## K2Fe(SO4)2·6H2O (P21/c)
r2SCAN+U results
electron effective mass m_n* (density of states): 11 m_e
conduction-band effective DOS at 300 K: 9.8e+20 per cm³
energy of the next same-spin conduction band above the lowest conduction band: 0.00 eV
absolute energy difference between the majority- and minority-spin conduction band edges: 0.01 eV
hole DOS effective mass: 23 m_e
effective DOS N_v (T = 300 K): 2.8e+21 per cm³

## YMgGa (P-62m)
DFT (r2SCAN) results
L* value: 82
CIE 1976 a* coordinate: -3
b*: 3
C* (CIELAB color): 4